Calculated properties

Calculations on Ru2Ir3 (P21/m, No. 11) with DFT-r2SCAN yield a calculated band gap with SOC of 0.00 eV.

Calculations on Cu2Au13 (P-1) with DFT-r2SCAN yield a calculated band gap with SOC of 0.00 eV.

Calculations on NaTl3Sb2Te6 (C2/m, No. 12) with r2SCAN+rVV10 yield a calculated band gap with SOC of 0.00 eV.

With DFT-r2SCAN, we obtain for ScHfCo2 (P4/mmm, No. 123) a calculated band gap with SOC of 0.00 eV.

With DFT-r2SCAN, we obtain for Ba3PuSb2O9 (P-3m1, No. 164) a calculated band gap with SOC of 0.00 eV.

Calculations on MnOAt2 (C2/m, No. 12) with r2SCAN+U+rVV10 yield a calculated band gap with SOC of 0.00 eV.

Calculations on Ca2Au4InGa3 (P-4m2) with DFT-r2SCAN yield a calculated band gap with SOC of 0.00 eV.

With DFT-HSE06, we obtain for TaNbSe3 (P21/m, No. 11) a calculated band gap with SOC of 0.00 eV.